First-principles data

| formula | space group | functional | remark | result |
|---|---|---|---|---|
| monoclinic MoNb15O40F | #5 | DFT-r2SCAN | - | 4d orbital population per Nb atom (occupied states) 2.5; centre of gravity of the occupied Nb 4d states with respect to the top of the valence band -3.77 eV; 4d orbital population per Mo atom (occupied states) 3.4; centre of gravity of the occupied Mo 4d states with respect to the top of the valence band -4.14 eV; 2p orbital population per O atom (occupied states) 4.8; centre of gravity of the occupied O 2p states with respect to the top of the valence band -2.45 eV |
| monoclinic Mg2BiLi3O6 | #12 | DFT-HSE06 | - | calculated E_g 3.7 eV |
| monoclinic HgAsBr | #11 | r²SCAN with spin–orbit coupling | - | valence-band spin-splitting energy 0.00 meV; valence-band linear Rashba/Dresselhaus spin-splitting coefficient 0.00 eV Å; magnitude of the conduction-band spin splitting 0.00 meV; conduction-band spin-splitting coefficient α 0.00 eV Å |
| Sn4BiSb3 | Pm-3m | r²SCAN+rVV10 | - | abs. cross section per particle volume (small sphere in water, 400–700 nm) 4.8 μm²/μm³; abs. cross section per particle volume (small sphere in water, 700–1350 nm) 1.4 μm²/μm³ |
| NiAu2ScO6 | C2/c | r²SCAN+U | - | nickel electric field gradient (V_zz) -9.56 ×10²¹ V/m²; nickel electric field gradient (EFG) asymmetry parameter 0.13; size of the Ni NMR quadrupolar coupling C_Q 37.4 MHz; highest Ni NQR frequency 18.8 MHz; scandium electric field gradient (V_zz) 6.68 ×10²¹ V/m²; scandium electric field gradient (EFG) asymmetry parameter 0.60 |
| Cs3GeS3 | C2/m | r²SCAN+rVV10 | - | single-crystal elastic constant C44 14.6 GPa; single-crystal elastic constant C55 13.8 GPa; single-crystal elastic constant C66 8.8 GPa; single-crystal elastic constant C15 6.2 GPa; single-crystal elastic constant C25 0.5 GPa; single-crystal elastic constant C35 3.3 GPa |
| tetragonal ZnRh3V2 | #123 | DFT-r2SCAN | metallic, and in good metals electrons carry most of the heat | Pugh ratio (K/G) 2.20; longitudinal wave speed c_L 5.95 km/s; transverse speed of sound 3.17 km/s; average elastic wave velocity v_m 3.54 km/s; Debye temp. 443 K; theoretical minimum κ_L 1.2 W/m-K |
| rhombohedral In2CuS3Cl | #166 | DFT-HSE06 | - | calculated E_g 1.4 eV |